First-principles data

Q: What does HSE06 give for the point defect B_{Al} in ordered In₀.₅Al₀.₅P (space group P4̄m2)?
A: The nearest-neighbor B-P distance (charge state 0) is 2.08 Å and the off-centre displacement of the B atom at charge 0 is 0.00 Å.